Computed values

TaNi4Pb(100) (F-43m)
functional: RPBE
H adsorption energy (RPBE): -0.52 eV

Zr8C5O4(311) (C2/m)
functional: r2SCAN
surface energy σ: 1.46 J m-2

Nb3Co2Au3 (P4mm)
functional: r2SCAN
bulk modulus B: 180 GPa

ZnBeSiO4 (R3c)
functional: r2SCAN
density: 2.82 g/cc
cohesive energy: 5.55 eV per atom

BaGe6 (R-3m)
functional: r²SCAN+rVV10
E_form: -0.20 eV per atom

Ho2OCl3 (C2/m)
functional: derived from a search for surface states (r²SCAN+rVV10)
remark: 4f levels left out
surface-to-bulk band gap ratio (semilocal DFT): 99 %

CsBaBiTeO6 (F-43m)
functional: r2SCAN
density: 7.38 g/cc
E_hull (compound itself excluded from the hull): 57 meV per atom
cohesive energy: 4.18 eV per atom

ZrTe2 (Fd-3m)
functional: r²SCAN+D4
bulk modulus B: 33 GPa